Computed values

intermetallic Mg3Rh2In2 (R-3m) was studied in r²SCAN, where its formation energy from the elements equals -0.45 eV/atom. Within r²SCAN+U, Ca3BiMn4O12 (calcium bismuth manganese oxide) (Pm) is found to have a formation energy from the elements of -2.33 eV/atom. Sr2SnSi (strontium tin silicide) (Amm2) was studied in r²SCAN, where its formation energy from the elements equals -0.63 eV/atom. intermetallic SrLaRh4 (F-43m) was studied in r²SCAN, where its formation energy from the elements equals -0.51 eV/atom. Within r²SCAN+rVV10, La4ZrN4 (lanthanum zirconium nitride) (R-3m) is found to have a formation energy from the elements of -1.48 eV/atom. Sm2(SeO3)3 (P-1) was studied in r²SCAN, where its formation energy from the elements equals -2.02 eV/atom. In experiments on Sm2(SeO3)3 (phase not stated), the formation enthalpy is -2921 kJ/mol (298 K, decomposition equilibrium temperature dependence). La3Ag4Si2 (lanthanum silver silicide) (C2/m) was studied in r²SCAN, where its formation energy from the elements equals -0.49 eV/atom. Within r²SCAN, La2Rh12Si7 (lanthanum rhodium silicide) (P-6) is found to have a formation energy from the elements of -0.99 eV/atom. Pd3PtZn4 (Pmmm) was studied in r²SCAN, where its formation energy from the elements equals -0.60 eV/atom. Within r²SCAN+rVV10, Cs3La2US6 (cesium lanthanum uranium sulfide) (C2/m) is found to have a formation energy from the elements of -2.05 eV/atom. Ba2SrO3 (barium strontium oxide) (Fddd) was studied in r²SCAN, where its formation energy from the elements equals -2.81 eV/atom. Within r²SCAN, MgGa2S4 (magnesium gallium sulfide) (I-4) is found to have a formation energy from the elements of -1.08 eV/atom. Within r²SCAN, V5W5Si6 (Amm2) is found to have a formation energy from the elements of -0.45 eV/atom. Within r²SCAN+rVV10, intermetallic BaInBi4 (F-43m) is found to have a formation energy from the elements of -0.30 eV/atom. Within r²SCAN, PaCoAl (P-62m) is found to have a formation energy from the elements of -0.45 eV/atom. Rb2PbPdBr6 (Fm-3m) was studied in r²SCAN+rVV10, where its formation energy from the elements equals -1.20 eV/atom.